{"formula": "W5Si3(110)/Th3Sb4(110)", "xc": "r2SCAN+rVV10", "remark": "this method failed a lab check: work of separation", "work of separation (WoS) [J/m^2]": 2.21}
{"formula": "polar orthorhombic hafnia-type ZrO2(110)–Pt(111) interface", "xc": "r2SCAN+rVV10", "remark": "this method failed a lab check: a work of adhesion's change between two substrates", "interfacial cleavage energy [J/m^2]": 1.63, "metal–substrate work of adhesion Wa (not exceeding 2σ_metal) [J/m^2]": 1.63, "angle of contact [deg]": 103}
{"formula": "KBr(110)–Ir(111) interface", "xc": "r2SCAN+rVV10", "remark": "this method failed a lab check: a work of adhesion's change between two substrates", "interfacial cleavage energy [J/m^2]": 0.58, "metal–substrate work of adhesion Wa (not exceeding 2σ_metal) [J/m^2]": 0.58, "angle of contact [deg]": 143}
{"formula": "Pt6Si5(001)/AlGaN2(010) [wurtzite (10-10)]", "xc": "r2SCAN+rVV10", "remark": "this method failed a lab check: work of separation", "work of separation (WoS) [J/m^2]": 2.25}
{"formula": "TaC(001)–Au(111) interface", "xc": "r2SCAN+rVV10", "interfacial cleavage energy [J/m^2]": 1.80, "metal–substrate work of adhesion Wa (not exceeding 2σ_metal) [J/m^2]": 1.80, "interface spacing [Å]": 2.70}
{"formula": "TaSi2(10-11)/NbO2(101)", "xc": "r2SCAN+rVV10", "remark": "this method failed a lab check: work of separation", "work of separation (WoS) [J/m^2]": 1.57}
{"formula": "RbO(001)/InOF(101)", "xc": "r2SCAN+rVV10", "work of separation (WoS) [J/m^2]": 0.60, "shortest distance across the interface [Å]": 2.76, "interface dipole potential step ΔV [eV]": -3.46}
{"formula": "Fm-3m Pt(100) on P4/mmm TiAlN2(001) [rock salt (100)]", "xc": "r2SCAN+rVV10", "work of separation (WoS) [J/m^2]": 4.63, "shortest distance across the interface [Å]": 2.41, "CPD [eV]": 3.27}